Computed values

[HISS] 4H-SiC [P6_3mc], C-F pair (CSi–FC), hexagonal Si site plus cubic (k) C site, M(q = +1) = 0 μ_B, M(q = 0) = 1 μ_B (remark: may be a broken-symmetry spin state; other motions may carry the capture; the carrier changes its orbital on the way; one vibration describes it poorly; such barriers missed their lab check, and real ones can be far lower): Marcus barrier for electron capture in charge state +1 = 0.06 eV